{"formula": "amorphous In-Ga-Zn-O (In:Ga:Zn = 2:1:1)", "case": "O atom (bonded to 1 Ga and 3 Zn; 3.02 Å from the defect) at an O vacancy (charge +2; the missing O was bonded to 1 In, 2 Ga and 1 Zn; nearest metals Ga at 2.1 Å, Ga at 2.2 Å, In at 2.7 Å, Ga at 3.0 Å and Zn at 3.1 Å)", "xc": "r2SCAN", "remark": "such values missed their lab check; a learned potential made the glass; includes a lasting rearrangement of the glass", "¹⁷O C_Q [MHz]": 3.43, "electric-field-gradient (EFG) asymmetry η": 0.52}
{"formula": "amorphous InGaZnO4 of low density (5.24 g/cm³)", "case": "O atom (bonded to 2 In and 1 Ga; to 2 In, 1 Ga and 1 Zn without the defect; 3.73 Å from the defect) at interstitial H (charge +1; as a hydroxyl; nearest metals In at 2.8 Å, Zn at 2.9 Å, In at 3.0 Å, Zn at 3.0 Å and In at 3.1 Å)", "xc": "r2SCAN", "remark": "such values missed their lab check; a learned potential made the glass; includes a lasting rearrangement of the glass", "¹⁷O C_Q [MHz]": 5.21, "electric-field-gradient (EFG) asymmetry η": 0.45}